{"formula": "vacant O site near the junction of HfSiO₄ with the (001) surface of Si", "case": "in a-HfSiO₄ at a distance of 4.0 Å from interface 1, where the upper Si(001) surface meets HfSiO₄, position coordinated to 2 Hf and 1 Si", "xc": "HSE06 hybrid DFT", "remark": "one site in one model; this method missed its lab check; includes rebonding", "mass-weighted displacement ΔQ between the charge states (+1/0) [amu^½ Å]": 18.4}